DFT results

Crystal & Symmetry & Method & Remark & Result \\
\hline
Sr-Ag-Al compound SrAg$_4$Al$_9$ & I4/mcm & r2SCAN meta-GGA & - & colour CIELAB (L*) 87; colour CIELAB (a*) -1; colour CIELAB (b*) 1; colour CIELAB (C*) 1 \\
C$_{12}$H$_{18}$N$_4$O$_6$U & P-1 & r2SCAN+rVV10 & - & mean Bader basin volume (N) 12.0 Å³; mean Bader basin volume (H) 6.2 Å³; mean Bader basin volume (U) 14.7 Å³; mean Bader basin volume (C) 9.5 Å³; mean Bader basin volume (O) 16.4 Å³ \\
francium uranium iodide (FrUI$_6$) & C2 & HSE06 hybrid DFT & - & calculated band gap 1.73 eV \\
Ca-Ag-In compound CaAg$_3$In$_2$ & C2/m & r2SCAN meta-GGA & - & electrons per atom (filled shells, Ag 4d) 9.8; band centre from the Fermi level (filled shells, Ag 4d) -5.06 eV; electrons per atom (filled shells, In 5s) 1.4; band centre from the Fermi level (filled shells, In 5s) -5.66 eV; electrons per atom (filled shells, In 5p) 2.7; band centre from the Fermi level (filled shells, In 5p) -2.50 eV \\
calcium vanadium oxide (CaV$_4$O$_8$) & C2/m & r2SCAN+U & - & log moment slope with log volume 0.20; hydrostatic bulk modulus 82.5 GPa \\
MgZnGa & C2/m & r2SCAN meta-GGA & metallic, and in good metals electrons carry most of the heat & bulk over shear modulus 2.93; longitudinal sound speed 4.32 km/s; transverse sound speed 2.09 km/s; mean sound speed 2.35 km/s; Debye temperature 270 K; minimum lattice thermal conductivity 0.70 W/(m K) \\
La3Si4 & Immm & r2SCAN meta-GGA & - & log moment slope with log volume -3.23; hydrostatic bulk modulus 77.2 GPa \\
Sr-Ru-Zn compound Sr$_2$RuZn$_6$ & P-3m1 & r2SCAN meta-GGA & - & plasma frequency 3.30 eV; rms Fermi velocity 4.03 ×10⁵ m/s; resistivity times mean free path 20.5 ×10⁻¹⁶ Ω m²; lowest plasma frequency 3.18 eV; highest plasma frequency 3.36 eV; resistivity times mean free path along best axis 20.1 ×10⁻¹⁶ Ω m² \\
CsKMn2Cl6 & C2/c & r2SCAN+U+rVV10 & - & energy above hull 98 meV/atom; density 2.58 g/cm³ \\
ordered Sr$_{0.5}$Ca$_{0.5}$Sb$_2$ & Pm & r2SCAN+rVV10 & - & mean Bader basin volume (Sr) 20.1 Å³; mean Bader basin volume (Ca) 15.0 Å³; mean Bader basin volume (Sb) 36.7 Å³ \\
Ti$_3$O$_3$N$_2$ & Cm & r2SCAN meta-GGA & - & elastic constant (C11) 327 GPa; elastic constant (C12) 159 GPa; elastic constant (C13) 79.8 GPa; elastic constant (C22) 362 GPa; elastic constant (C23) 152 GPa; elastic constant (C33) 329 GPa \\
tungsten boride (W$_3$B$_2$) & P4/mbm & r2SCAN meta-GGA & metallic, and in good metals electrons carry most of the heat & electronic thermal conductivity by Wiedemann Franz at 300 K 34 W/(m K); bulk over shear modulus 1.80; longitudinal sound speed 6.06 km/s; transverse sound speed 3.43 km/s; mean sound speed 3.81 km/s; Debye temperature 503 K; minimum lattice thermal conductivity 1.4 W/(m K) \\